First-principles data

When RbKMgF4 [I4mm] is calculated with PBEsol, at 300 K with vibrations, the PBEsol volume at 300 K including vibrational effects is 15.95 Å³ per atom.
We ran r2SCAN+U on K3Mo5O15 [P4/mbm] and found that its volume per atom is 12.8 Å³ per atom.
When V9O10 [P-1] is calculated with r2SCAN+U, the formation enthalpy is -2.22 eV per atom.
We ran r2SCAN meta-GGA on Y2Be2S [R-3m] and found that its formation enthalpy is -0.95 eV per atom.
When copper sulphate [P21/m] is calculated with r2SCAN meta-GGA, the energy required to liberate one O2 molecule is 3.34 eV per molecule and the first-step weight loss due to O2 release is 40.1 %.
When LiCl·6H2O [P-4] is calculated with r2SCAN+D3, the formation enthalpy is -1.14 eV per atom.
When ordered Cs0.6Li0.4Cl [P-4m2] is calculated with r2SCAN meta-GGA, the net magnetic moment μ is 0.00 Bohr magnetons per atom.
We ran r2SCAN meta-GGA on Heusler LiPd2Ge [Fm-3m] and found that its net magnetic moment μ is 0.00 Bohr magnetons per atom.
When SrCdBiH [R-3m] is calculated with r2SCANh, the computed energy band gap is 0.93 eV.
We ran r2SCAN meta-GGA on Mn2Ni4AlSn [P4/mmm] and found that its D_calc is 7.93 g/cc, its energy relative to competing phases is 15 meV per atom, its energy of cohesion is 4.35 eV per atom and its D(EF) is 0.47 per eV per atom.
We ran DFT (PBE) on Y2CoZn [Fm-3m] and found that its volume per atom is 20.8 Å³ per atom.
When Mn2SbI [P4mm] is calculated with r2SCAN+rVV10, the formation enthalpy is -0.18 eV per atom.
We ran LDA against the same mixture on WFe4Al3 [Im-3m] (compare: mixture) and found that its formation energy with respect to competing phases (LDA) is -174 meV per atom.
We ran r2SCAN+rVV10 on Mg2ZnP2 [P3m1] and found that its D_calc is 3.22 g/cc, its energy relative to competing phases is 12 meV per atom and its energy of cohesion is 3.12 eV per atom.
We ran r2SCAN+rVV10 on V4S9Br4 [P4/nmm] and found that its net magnetic moment μ is 0.00 Bohr magnetons per atom.
When Cs2Li2Al3Cl13 [P1] is calculated with HSE06 hybrid DFT, the computed energy band gap is 6.67 eV.